Simulation summary

With r2SCAN+rVV10, we obtain for K2Pb2Te3 (space group C2/c) a degree of elongation of the equilibrium particle shape of 1.02, an equilibrium morphology flatness of 1.03, an area fraction of the dominant facet family in the Wulff shape of 16 %, a ⟨γ⟩_Wulff of 0.28 J m-2, a formation energy of a 5 nm nanoparticle of -0.697 eV/atom and a sphericity of the Wulff shape of 0.948.